Calculated properties

[TASK] H interstitial defect in the vicinity of the orthorhombic Hf0.5Zr0.5O2(100)/a-Al2O3 interface, d = 2.1 Å from interface 2 into a-Al2O3, bonding: 1 O (q = +1), 1 Al (q = -1) (remark: one site in one model; a metastable level in HSE06; the same calculation in HSE06 missed its lab check): trap energy above the o-Hf0.5Zr0.5O2 valence band maximum, 0/-1 transition = 1.36 eV
[HISS] V_O–2H complex near the o-Hf0.5Zr0.5O2(100)/a-SiO2 interface, 5.7 Å into the a-SiO2 from interface 1 (remark: one site in one model; one charge is only metastable; includes a wider rearrangement of the stack; the same calculation in HSE06 missed its lab check): trap energy above the o-Hf0.5Zr0.5O2 valence band maximum, +2/+1 transition = 6.46 eV